Compound	System	Method	Remark	Thermochemical threshold at 0 K [eV]
the gas-phase dissociative ionization e⁻ + n-C3F7 → C2F5 + CF2⁺ + 2 e⁻	parent molecule: heptafluoropropyl radical	r²SCAN-D4//ωB97X-D3(BJ)	not checked against measurements	13.44